## CoNiCu3, (11-20) film, about 7 Å thick, with Pt for the outermost Co
HSE06 results
theoretical band gap: 0.00 eV

## Sr3Pd7Al2 [C2/m], neutral Al-on-Sr antisite (16-fold site), 36-atom cell
r2SCAN results
density of states within about 0.4 eV of the Fermi level: 0.374 states/eV per atom

## InSb2Se [P-1, No. 2], (010) surface plane, slab thickness = 7.0 Å
MS-PBEl results
electron affinity: 3.56 eV

## Pb8SSe6Te [Cmmm], neutral Te-on-Pb antisite (next to 6 Se), 32-atom cell, from the pure elements
TPSS results
remark: doubtful: it includes the strain energy of another functional's geometry
defect formation energy: 2.33 eV

## TaNb2AlB8 [P6/mmm, No. 191], C substituting for B (site 2 of 2), substitution level 1/32
vdW-DF-cx results
remark: doubtful: it includes the strain energy of another functional's geometry
substitution energy: 1.84 eV

## Ag3InGa2Se6 [C2/m]
r2SCAN results
volume: 21.1 Å³/atom

## SrCa3Sc2Ag8Ge6 [Fmm2]
HSE06 results
theoretical band gap: 0.00 eV

## ordered Cd0.75Hg0.25Te [Pmm2, No. 25], neutral Cd on the Hg site, supercell of 32 atoms
MN12-SX results
theoretical widest gap near the Fermi level: 1.146 eV
theoretical gap between filled and empty levels: 1.146 eV
measured: Cd0.75Hg0.25Te (alloy, F-43m): optical gap 1.03 eV (film, electrodeposited, annealed at 300 C, optical absorption)

## BaPdAs [P-6m2], (11-20) surface, 6.5 Å film
rev-vdW-DF2 results
density of states within about 0.2 eV of the Fermi level: 1.105 states/eV per atom

## CoPd5As [P4/mmm], neutral As vacancy, 28-atom cell
PBEsol+DMFT results
largest lasting moment of a d shell in the paramagnet: 1.900 μB
largest instantaneous moment of a d shell: 2.001 μB

## epsilon-Au3In
HSE03 results
theoretical band gap: 0.00 eV

## ScAlO3 perovskite, Ni substituting for Al, substitution level 1/8
r2SCAN+rVV10 results
net spin moment of the cell: 1 μB
largest spin moment on one atom: 0.853 μB

## CoNi2 [I41/amd, No. 141], (001) surface plane, slab thickness = 10.3 Å
PET-OMat-S (machine-learned potential) results
surface energy: 2.62 J/m2

## VRh3Ga2 [P4/mmm, No. 123]
PBEsol results
energy of formation: -0.60 eV/atom

## Ca2Rh4InSb3 [P-4m2, No. 115], neutral Rh vacancy defect (site 2 of 3), supercell of 30 atoms
HSEsol results
density of states within about 0.4 eV of the Fermi level: 0.457 states/eV per atom

## Ta2NbO6 [P42/mnm, No. 136]
SCAN+rVV10 results
density of states within about 0.4 eV of the Fermi level: 0.287 states/eV per atom

## Rb3FeO3 [C2/m, No. 12], Cd substituting for Fe, substitution level 1/4
HSE06 results
lattice constant a: 7.487 Å
lattice constant b: 11.64 Å
lattice constant c: 6.892 Å
mean distance from the doped site to its 4 nearest neighbours: 2.215 Å
change in volume per atom: 2.583 %

## GaAl2P2Sb [Cm, No. 8], (010) surface plane, slab thickness = 8.0 Å
PBEsol results
ionization energy: 5.34 eV

## AgBSe2 [P-1, No. 2], 2D sheet, 1-layer slab
r2SCAN+D3(BJ) results
hole mass (harmonic mean over directions): 1.896 m_e

## Ta2NbRu3 [P4/mmm, No. 123], (110) surface plane, slab thickness = 4.3 Å
r2SCAN results
surface energy: 2.46 J/m2

## Co3Ni2O8 [C2/m, No. 12], (100) surface plane, slab thickness = 4.4 Å
r2SCAN+rVV10 results
density of states within about 0.2 eV of the Fermi level: 0.319 states/eV per atom
spin polarisation near the Fermi level: -27.50 %
largest spin moment on one atom: 1.494 μB

## CaNiGe [P4/nmm, No. 129], (100) surface plane, slab thickness = 10.3 Å
LDA results
work function: 3.53 eV

## Ta8Nb [I4/mmm, No. 139], (110) surface plane, slab thickness = 20.9 Å
HSE06 results
density of states within about 0.2 eV of the Fermi level: 1.062 states/eV per atom

## ordered Sc0.2In0.8N, thin (100)-oriented layer, ~7 Å thick ({310} of the parent cubic lattice), outermost In replaced by Y
v2-sregTM results
electron affinity: 2.99 eV